DFT (PBE) predicts that the neutral Co vacancy (V_Co) in CoNiSi4 (P4/mmm) (relative to the pure elements, supercell of 24 atoms) has a formation energy E_f of 3.1 eV. r2SCAN meta-GGA predicts that the neutral Mg vacancy (V_Mg) in MgAl2 (Cmcm) (36-site supercell, μ_Al at the Al-rich limit) (remark: doubtful: it includes the strain energy of another functional's geometry) has a formation energy E_f of 0.9 eV. PET-MAD-S 1.6 (machine-learned potential) predicts that the neutral Y vacancy (V_Y) in Sc2YN3 (P-3m1) (relative to the pure elements, supercell of 24 atoms) has a formation energy E_f of 8.2 eV. DFT-LDA gives the neutral Cd vacancy (V_Cd) in MgCdSSe (P3m1) (relative to the pure elements, supercell of 36 atoms) (remark: doubtful: it includes the strain energy of another functional's geometry) a formation energy E_f of 3.6 eV.